First-principles data

clean Cu(111), ordered monolayer of the carboxylic acid C13H10O2 (R-COOH → RCOO* + ½ H2, R = biphenyl-4-yl), 4.55 molecules per square nanometre, with 2 in the computational cell by rev-vdW-DF2 (remark: not checked against measurements) -> reaction energy per molecule relative to the uncoated surface and gas-phase molecules (negative = favorable) -1.27 eV, area-normalised energy of reaction between the uncoated substrate and the vapour (negative when exothermic) -5.8 eV/nm², work function of the bare surface 5.07 eV